compound & space group & case & theory & result \\
\hline
Mo3Cr & Immm & -1% biaxial strain in the (001) plane & SevenNet-0 (machine-learned potential) & lowest zone-centre optic mode frequency (negative when imaginary) 105.5 cm⁻¹ \\
ZnCuSi & F-43m & - & SevenNet-l3i5 (machine-learned potential) & lowest zone-centre optic mode frequency (negative when imaginary) 122.2 cm⁻¹ \\
In2TeS & Pmn21 & +2.4% uniaxial strain along [001] & DFT (PBEsol) & lowest zone-centre optic mode frequency (negative when imaginary) 32.53 cm⁻¹; direction-averaged lattice contribution to the thermal conductivity at 300 K 1.526 W/mK; mean κ_lat of the monoisotopic crystal at T = 300 K 1.531 W/mK \\
CaAuN & P42/mmc & - & PET-MAD-S 1.6 (machine-learned potential) & lowest zone-centre optic mode frequency (negative when imaginary) -148.2 cm⁻¹ \\